DFT results

crystal  symmetry  system  functional  remark  result
AlH3  R-3c  -1.5% biaxial strain in the (10-10) plane  GGA-PBEsol  -  lowest optical phonon at the zone centre (negative if imaginary) 288.0 cm⁻¹; mean electronic relative permittivity 5.133; long-wavelength refractive index (mean over directions) 2.265
InGaPAs  R3m  -  r²SCAN  doubtful: the gap is so narrow that the bands may be crossed or inverted  theoretical smallest direct gap 0.102 eV